DFT results

crystal  symmetry  case  functional  remark  result
gaseous SnMe⁻  -  triplet, anion of: methyltin  r2SCAN-D4//ωB97X-D3(BJ)  the singlet is spin-contaminated, so the true gap is probably about twice this  singlet–triplet electronic energy gap (E<sub>S</sub> − E<sub>T</sub>) 0.19 eV
cubic Rh  Fm-3m, #225  tensile loading in the [100] direction, uniaxial stress state  DFT-r2SCAN  not checked against measurements; run without spin, though a magnetic state lies lower at the highest stress; approximate; only a few wavevectors were tested  ideal strength (true stress, limited by phonon instability) 27.9 GPa; nominal tensile strain at the onset of instability 10.8 %
shorted metal-ferroelectric-metal structure of Pca2_1 Hf<sub>0.5</sub>Zr<sub>0.5</sub>O<sub>2</sub>(111) with Ru(0001) as top and bottom electrodes  -  6 cation planes thick, ordered alloy, hcp Ru strained to fit the film, abrupt single-domain model, polarization counted from cubic fluorite, polarized from bottom to top, with one O vacancy just under cation plane 3 from the bottom (by its place in the cubic fluorite), on a site that is threefold in the bulk, one per 45 Å², neutral cell, planes counted from the interface that the polarization points away from  r2SCAN+rVV10  not checked against measurements  defect-induced band shift in cation layer 1 with respect to the Fermi level -0.31 eV; defect-induced band shift in cation layer 2 with respect to the Fermi level -0.80 eV; defect-induced band shift in cation layer 3 with respect to the Fermi level -0.88 eV; defect-induced band shift in cation layer 4 with respect to the Fermi level -0.72 eV; defect-induced band shift in cation layer 5 with respect to the Fermi level -0.37 eV; defect-induced band shift in cation layer 6 with respect to the Fermi level -0.06 eV
amorphous In-Ga-Zn-O (In:Ga:Zn = 2:2:1)  -  In atom (bonded to 5 O; 3.27 Å from the defect) at interstitial H (charge +1; as a hydroxyl; nearest metals In at 2.4 Å, In at 2.6 Å, Ga at 2.7 Å, In at 3.1 Å and In at 3.3 Å)  HSE06 on r2SCAN geometries  such values missed their lab check, which had only other elements; a learned potential made the glass; includes a lasting rearrangement of the glass; the sign means little, as η is near 1  ¹¹⁵In quadrupolar coupling constant C_Q 194 MHz
amorphous SiO2 with 4.1 OH per nm²  -  RuO4 adsorbed on a full inhibitor layer of butylphosphonic acid (bound by BuPO3H2 + OH* → PC4H10O3* + H2O; 3.4 per nm²), 1.45 nm² cell  transition-state theory on rev-vdW-DF2//r2SCAN+rVV10  not checked against measurements; one patch of a glass that a learned potential made; the slab has a lower form; with estimated vibrations  activation energy for molecular desorption from the Arrhenius equation at 250 °C 0.32 eV; base-10 logarithm of the rate constant for desorption of the intact molecule in s⁻¹ at 150 °C 11.6; base-10 logarithm of the rate constant for desorption of the intact molecule in s⁻¹ at 250 °C 12.3; base-10 logarithm of the rate constant for desorption of the intact molecule in s⁻¹ at 350 °C 12.8
CH<sub>3</sub>O* dissociation to HCHO* + H* at the (111) surface of iridium  -  -  r2SCAN+rVV10//rev-vdW-DF2  the same calculation in rev-vdW-DF2 missed its lab check  activation energy from the adsorbed reactant 0.30 eV
bulk solid ScF<sub>3</sub>  Pm-3m  etch reaction ScF3(s) + HI(g) → ScF2I(g) + HF(g)  rev-vdW-DF2//r2SCAN+rVV10  only r2SCAN+rVV10 has a lab check's verdict  ΔE<sub>overall</sub> per atom removed 3.52 eV
polar orthorhombic (Pca21) HfO2 with Ce on 6.25% of the cation sites  -  (111) film at -2% biaxial strain, one quasi-random Hf30Ce2O64 cell, lowest unconstrained path found for polarization reversal in 32 formula units  DFT-PBEsol  not checked against measurements  polarization switching barrier 32.0 meV per formula unit
the gas-phase dissociative electron attachment e⁻ + Zn(allyl)Cl → ZnCl⁻ + allyl  -  -  PBE0-D3(BJ)//ωB97X-D3(BJ)  not checked against measurements  reaction threshold energy from thermochemistry at 0 K 0.29 eV
wurtzite AlN with 4.17% Mg and 4.17% Sn on the cation sublattice  -  σ = 0, single SQS configuration, Al<sub>44</sub>Mg<sub>2</sub>Sn<sub>2</sub>N<sub>48</sub>  DFT-HSE06  not checked against measurements  a 3.130 Å; lattice constant c 5.006 Å
Ag at the [-111] Σ13 (431) symmetric tilt grain boundary in bcc Mo  -  1.01 nm² per solute atom  DFT-r2SCAN  only its sign was checked against measurements  Δ(2γ_int) per solute atom in the Rice-Wang model, solute at its most stable site on either fracture surface (negative = embrittling) -1.58 eV; change in ideal work of separation per area, solute in its most stable free-surface site on either side -0.25 J m⁻²
NF<sub>3</sub>/α-Al<sub>2</sub>O<sub>3</sub>(0001) adsorption system, bare surface  -  coverage 0.73 per nm², reacted: split into NO (with O from the surface, unbound) and 3 × F (on Al), 3 F-N bonds opened  rev-vdW-DF2//r2SCAN+rVV10  not checked against measurements; other products may be lower  ΔE<sub>ads</sub>, reactive, from the gas phase (exothermic < 0) -6.61 eV
3C-SiC:As (F-43m, [As] = 1.5×10²¹ cm⁻³, 3.12% of C sites)  -  periodic neutral impurities, r2SCAN lattice of the undoped host, spin-orbit coupling neglected  TASK on r2SCAN geometries  not checked against measurements  conduction band edge shift ΔE<sub>c</sub> on doping (lowest split level) -0.462 eV; unfolded spectral weight of the lowest component of the split conduction band minimum 33 %; doping-induced energy shift of the second level from the bottom of the split CB edge manifold 0.021 eV; spectral weight of the second-lowest level of the split conduction band edge 66 %
the gas-phase dissociation BH(NMe2)⁻ → B(NMe2) + H⁻  -  -  ωB97M-V//ωB97X-D3(BJ)  not checked against measurements; the ion is at best metastable  energy of dissociation at 0 K 2.06 eV
a-Si<sub>3</sub>N<sub>4</sub> surface bearing 4.3 NH<sub>2</sub> groups and 4.3 NH groups per nm²  -  reaction N-H* + HfCl4 → N-HfCl3* + HCl at a full inhibitor layer of butanoic acid (bound by nPrCOOH + NH2* → C4H7O2* + NH3; 4.3 per nm²), lateral cell area 1.16 nm², under 10 Pa of gas  transition-state theory on HSE06-D3(BJ)//r2SCAN+rVV10  not checked against measurements; from a constrained structure, not a true saddle; its edge-sharing tetrahedra may be unusually reactive; one patch of a glass that a learned potential made; the slab has a lower form; the true top may be higher; with estimated vibrations  log10(net TOF / s⁻¹) at 150 °C, without competing reactions -4.5; log10(net TOF / s⁻¹) at 250 °C, without competing reactions -3.0; log10(net TOF / s⁻¹) at 350 °C, without competing reactions -2.8
amorphous InGaZnO4 (cooled at 3 K/ps)  -  O vacancy (charge +1; the missing O was bonded to 1 In, 1 Ga and 1 Zn; nearest metals Ga at 1.6 Å, Zn at 1.8 Å, In at 2.0 Å, Zn at 3.4 Å and In at 3.4 Å)  DFT-HSE06  not checked against measurements; a learned potential made the glass  relative energy referenced to the average of the two adjacent charge states (if positive, not stable at any Fermi level) 0.81 eV
intermediate in the gas-phase formation of Rh(CH<sub>2</sub>CHCH<sub>2</sub>)<sub>2</sub>I and Al(CH<sub>2</sub>CHCH<sub>2</sub>)I<sub>2</sub> from Rh(CH<sub>2</sub>CHCH<sub>2</sub>)<sub>3</sub> and AlI<sub>3</sub> via ligand exchange  -  2S+1 = 1, both reactant-side and product-side bonds present  PBE0-D3(BJ)//ωB97X-D3(BJ)  not checked against measurements  enthalpy minus the summed enthalpies of the isolated reactants, all at 298 K -102.2 kJ/mol
clean Ru(0001)  -  C atom (in C9H9O3Ru; bonded to 3 C and Ru, and to Ru of the surface) of the adsorbed product of the step Ru(dmbd)(CO)3 → C9H9O3Ru* + H* (Ru(dmbd)(CO)3 dissociates at a C-H bond of one of the diene's methyls; dmbd = 2,3-dimethylbutadiene), coverage 0.99 × 10¹⁴ cm⁻²  r2SCAN+rVV10  the product may have lower forms  shortest C–C bond length 1.47 Å; upper end of the C–C bond-length range 1.52 Å; bonded C–Ru distance 2.28 Å; interatomic distance of the C-Ru bond (adsorbate to substrate) 2.44 Å; height z (z = 0 at the top heavy atom of the adsorbate-free surface) 2.5 Å
isolated neutral Cu–Sn diatomic system  -  lowest-energy electronic solution found, vs. two non-interacting atoms  scalar-relativistic LDA  not checked against measurements  interatomic potential at 0.3 Å 8966.6 eV; interatomic potential at 0.35 Å 6014.4 eV; interatomic potential at 0.4 Å 4202.6 eV; interatomic potential at 0.45 Å 3019.3 eV; interatomic potential at 0.5 Å 2151.9 eV; interatomic potential at 0.6 Å 1144.9 eV
Si  Fd-3m  Si vacancy at the 90° Shockley partial, Burgers vector 1/6⟨112⟩, line along ⟨110⟩, glide plane (111), core structure: glide set, with the single-period reconstruction, one defect per 15.4 Å of line  HSE06 on r2SCAN geometries  not checked against measurements  lowest-formation-energy charge state in the dislocation core, E<sub>F</sub> at midgap 0.00 e; ground-state charge of the defect in bulk material away from the dislocation, E<sub>F</sub> at the middle of the band gap 0.00 e; (+2/+1) transition level above the bulk valence band maximum for the defect in bulk material 0.08 eV; (+1/0) transition level above the bulk valence band maximum for the defect in bulk material 0.12 eV; (0/-1) transition level above the bulk valence band maximum for the defect in bulk material 0.79 eV; (-1/-2) transition level above the bulk valence band maximum for the defect in bulk material 0.94 eV
InEt3 adsorbed on hydroxylated wurtzite ZnO(0001), with 5.6 bridging OH per nm²  -  molecular adsorption, coverage 0.92 nm⁻²  r2SCAN+rVV10  not checked against measurements; the slab has an unscreened polarization field; at best metastable, as a reacted form is lower in r2SCAN+rVV10; a bond of the surface opens  adsorption energy (negative if bound) -1.84 eV
tetragonal Mo<sub>5</sub>Si<sub>3</sub>  I4/mcm, #140  migration of a lattice Mo atom into a neighboring V_Mo site, Mo(16k) → equivalent Mo site, jump distance 2.72 Å, fractional displacement (0.2, -0.2, 0)  DFT-PBEsol  not checked against measurements  forward hop barrier 2.30 eV
IrF<sub>6</sub>* → IrF<sub>5</sub>* + F* step on the Si-terminated IrSi(011) slab (axes b < a < c)  -  -  optB88-vdW//rev-vdW-DF2  this method puts whole depositions too far uphill  reaction energy relative to isolated adsorbed species, without coadsorbate interactions -2.60 eV
dissociative (e,2e) reaction of gas-phase CHF<sub>2</sub>Cl leading to neutral CHFCl and the F⁺ ion  -  -  CCSD(T)//ωB97X-D3(BJ)  -  reaction threshold energy from thermochemistry at 0 K 22.37 eV